DFT results

Formula; Space group; System; Method; Remark; Result
D019 Fe3Ge(10-10) slab; P63/mmc, no. 194; 4.4 Å film; hybrid DFT (HSE06); doubtful: it includes the strain energy of another functional's geometry; surface energy 1.30 J/m²
ZnAgHf(10-10) slab; P-62m, no. 189; 6.7 Å film; BEEF-vdW; -; work function 4.41 eV
RhLaGe(11-20) slab; P63/mmc, no. 194; 6.4 Å film; DFT (PBEsol); -; density of states within about 0.2 eV of the Fermi level 1.070 states/eV per atom
Ru5CuAl6; Immm; neutral O interstitial, 24-atom cell, from the pure elements; vdW-DF-C09; doubtful: it includes the strain energy of another functional's geometry; formation energy -0.82 eV
monoclinic gadolinium orthoniobate; -; -; PET-OMat-S (machine-learned potential); -; volume 13.1 Å³ per atom
GaFe2Ti3(110) slab; P4/mmm, no. 123; 6.2 Å film; DFT (PBEsol); -; work function 4.44 eV
TiCo2Al; Imm2; (100) surface, 6.2 Å film; DFT (PBEsol); -; "density of states within about 0.2 eV of the Fermi level 1.101 states/eV per atom; spin polarisation near the Fermi level -38.35 %; largest spin moment on one atom 0.965 μB"
perovskite strontium hafnium sulfide(100) slab; Pnma, no. 62; 10.6 Å film; hybrid DFT (HSE06); -; "mean distance to the nearest neighbour 2.553 Å; distance between the film's outermost nuclei 9.523 Å; shortest distance between two atoms 2.334 Å"
Sr3Al2O6; I4/mmm; -; r2SCAN+D4; -; volume 12.8 Å³ per atom
titanium monosulphide (TiS); P-6m2, no. 187; -; DFT (PBEsol); -; density of states within about 0.4 eV of the Fermi level 0.318 states/eV per atom
TlAuS2; P4/mbm, no. 127; -; MACE-MPA-0 (machine-learned potential); -; bulk modulus 21 GPa
In3AgAs2Te2; P-4m2, no. 115; Sn incorporated on the In sublattice (Sn_In) (next to 2 As and 2 Te), 1 in 12; hybrid DFT (HSE06); -; largest spin moment on one atom 0.061 μB
potassium hexafluoroarsenate(V) (KAsF6); R-3m, no. 166; (11-20) face, 3.7 Å film; HISS; -; calculated band gap 9.80 eV
SnNiRhLaSb; P4/nmm, no. 129; -; r2SCAN+SOC; -; density of states within about 0.4 eV of the Fermi level 0.560 states/eV per atom
CuSr2Ba; R3m, no. 160; neutral missing Cu atom (V_Cu), 28-atom cell; hybrid DFT (HSE06); -; density of states within about 0.4 eV of the Fermi level 0.908 states/eV per atom
ErPdSb; F-43m; -; DFT (r2SCAN); -; "density of states within about 0.4 eV of the Fermi level 1.430 states/eV per atom; spin polarisation near the Fermi level -94.69 %; largest spin moment on one atom 2.907 μB"